| Formula | Space group | Theory | Remark | Highest zone-center phonon frequency [cm⁻¹] |
|---|---|---|---|---|
| rhombohedral ordered Cd0.2Zn0.8Se | R3m | GGA-PBEsol | without LO-TO splitting | 238 |